Formula & Symmetry & Method & Result \\
\hline
CsAlS3 & No. 9 & r²SCAN+rVV10 & quadrupole coupling size (Al) 3.35 MHz; highest NQR line (Al) 0.920 MHz \\
GdRuC2 & No. 63 & r²SCAN & quadrupole coupling size (Ru) 95.9 MHz; highest NQR line (Ru) 26.1 MHz; field gradient Vzz (C) -2.55 ×10²¹ V/m²; field gradient's asymmetry (C) 0.53 \\
Ca2NiAgN & No. 123 & r²SCAN & quadrupole coupling size (N) 0.209 MHz; highest NQR line (N) 0.156 MHz \\
La2MgPd5 & I4mm & r²SCAN & quadrupole coupling size (Mg) 9.25 MHz; highest NQR line (Mg) 2.78 MHz \\
KNbOCl4 & C2 & r²SCAN+rVV10 & quadrupole coupling size (Nb) 89.6 MHz; highest NQR line (Nb) 14.9 MHz; field gradient Vzz (O) -1.69 ×10²¹ V/m²; field gradient's asymmetry (O) 0.39; quadrupole coupling size (O) 1.04 MHz; highest NQR line (O) 0.305 MHz \\
SrAu5Al & No. 119 & r²SCAN & quadrupole coupling size (Al) 4.53 MHz; highest NQR line (Al) 1.36 MHz \\
Ba(SCN)Cl·H2O & No. 62 & r²SCAN+rVV10 & quadrupole coupling size (N) 2.19 MHz; highest NQR line (N) 1.67 MHz; field gradient Vzz (H) 3.96 ×10²¹ V/m²; field gradient's asymmetry (H) 0.12; quadrupole coupling size (H) 0.274 MHz; highest NQR line (H) 0.214 MHz \\
Li3TaSeS3 & No. 160 & r²SCAN+rVV10 & quadrupole coupling size (S) 2.77 MHz; highest NQR line (S) 1.38 MHz \\
Sr2Pd2Ge & No. 43 & r²SCAN & quadrupole coupling size (Pd) 208 MHz; highest NQR line (Pd) 56.7 MHz; field gradient Vzz (Ge) -2.97 ×10²¹ V/m²; field gradient's asymmetry (Ge) 0.93; quadrupole coupling size (Ge) 14.1 MHz; highest NQR line (Ge) 2.18 MHz \\
HfBi & No. 59 & r²SCAN+rVV10 & quadrupole coupling size (Bi) 407 MHz; highest NQR line (Bi) 63.9 MHz \\
KNaPbCl6 & No. 163 & r²SCAN+rVV10 & quadrupole coupling size (Cl) 37.3 MHz; highest NQR line (Cl) 18.7 MHz \\
Ca2MnTiO6 & No. 87 & r²SCAN+U & quadrupole coupling size (Mn) 5.38 MHz; highest NQR line (Mn) 1.61 MHz; field gradient Vzz (Ti) 0.82 ×10²¹ V/m²; field gradient's asymmetry (Ti) 0.00; quadrupole coupling size (Ti) 4.90 MHz; highest NQR line (Ti) 1.05 MHz \\
UHSBr & No. 160 & r²SCAN+rVV10 & quadrupole coupling size (S) 1.09 MHz; highest NQR line (S) 0.545 MHz; field gradient Vzz (Br) 1.08 ×10²¹ V/m²; field gradient's asymmetry (Br) 0.00; quadrupole coupling size (Br) 8.05 MHz; highest NQR line (Br) 4.02 MHz \\
Sr3Hf2VO9 & No. 12 & r²SCAN+U & quadrupole coupling size (V) 4.44 MHz; highest NQR line (V) 0.951 MHz \\
MgZrZnIn & No. 47 & r²SCAN & quadrupole coupling size (Zr) 7.23 MHz; highest NQR line (Zr) 1.98 MHz; field gradient Vzz (Zn) 5.27 ×10²¹ V/m²; field gradient's asymmetry (Zn) 0.63; quadrupole coupling size (Zn) 15.5 MHz; highest NQR line (Zn) 4.37 MHz \\
KBaBiO4 & No. 107 & r²SCAN & quadrupole coupling size (Ba) 37.1 MHz; highest NQR line (Ba) 18.5 MHz; field gradient Vzz (Bi) -44.2 ×10²¹ V/m²; field gradient's asymmetry (Bi) 0.00; quadrupole coupling size (Bi) 451 MHz; highest NQR line (Bi) 75.1 MHz \\
LiLa2CrO6 & No. 2 & r²SCAN+U & quadrupole coupling size (Cr) 32.0 MHz; highest NQR line (Cr) 16.3 MHz \\
MgTi2CoIr2Ga2 & No. 115 & r²SCAN & quadrupole coupling size (Ti) 5.70 MHz; highest NQR line (Ti) 1.15 MHz; field gradient Vzz (Co) 1.21 ×10²¹ V/m²; field gradient's asymmetry (Co) 0.00; quadrupole coupling size (Co) 12.3 MHz; highest NQR line (Co) 2.64 MHz \\
Mg2Ni3Sn & No. 194 & r²SCAN & quadrupole coupling size (Ni) 6.71 MHz; highest NQR line (Ni) 3.50 MHz; field gradient Vzz (Sn) -14.6 ×10²¹ V/m²; field gradient's asymmetry (Sn) 0.00 \\
KSrSmBr6 & No. 163 & r²SCAN+rVV10 & quadrupole coupling size (Sr) 10.4 MHz; highest NQR line (Sr) 1.73 MHz; field gradient Vzz (Br) -7.16 ×10²¹ V/m²; field gradient's asymmetry (Br) 0.78; quadrupole coupling size (Br) 53.4 MHz; highest NQR line (Br) 29.3 MHz \\
Y4Rh2Pd & I-42d & r²SCAN & quadrupole coupling size (Pd) 179 MHz; highest NQR line (Pd) 53.6 MHz \\
CuMg(SO4)2 & No. 14 & r²SCAN+U & quadrupole coupling size (Mg) 4.95 MHz; highest NQR line (Mg) 1.35 MHz; field gradient Vzz (S) -1.84 ×10²¹ V/m²; field gradient's asymmetry (S) 0.71; quadrupole coupling size (S) 3.08 MHz; highest NQR line (S) 1.67 MHz \\
NaLiUBr6 & No. 163 & r²SCAN+U & quadrupole coupling size (Li) 0.0069 MHz; highest NQR line (Li) 0.0035 MHz; field gradient Vzz (Br) 8.99 ×10²¹ V/m²; field gradient's asymmetry (Br) 1; quadrupole coupling size (Br) 67.1 MHz; highest NQR line (Br) 38.7 MHz \\
Cu2MgO4 & No. 141 & r²SCAN & quadrupole coupling size (Mg) 5.59 MHz; highest NQR line (Mg) 1.68 MHz; field gradient Vzz (O) -10.9 ×10²¹ V/m²; field gradient's asymmetry (O) 0.15; quadrupole coupling size (O) 6.74 MHz; highest NQR line (O) 2.01 MHz \\